Simulation summary

r²SCAN run on L12 trinickel silicide finished: density of states within about 0.2 eV of the Fermi level = 0.548 states/eV per atom, mean Fermi velocity = 1.572 10⁵ m/s